Simulation summary

- heavily Ga-doped Si₃Ge (P-4m2) with 6.25% substitution on the Ge sublattice (7.5×10²⁰ cm⁻³), atomically ordered alloy, neutral dopants on a regular lattice, r2SCAN cell of the dopant-free crystal, SOC off: HSE06 on r2SCAN geometries (remark: this method missed its lab check) computed shift in band-gap energy when the undoped host is given as many holes, balanced by a uniform negative background charge -0.022 eV, optical mass of the pristine host at the same hole density with compensating jellium 0.343 m₀, bare plasma energy of the undoped host with the same number of holes in jellium 1.74 eV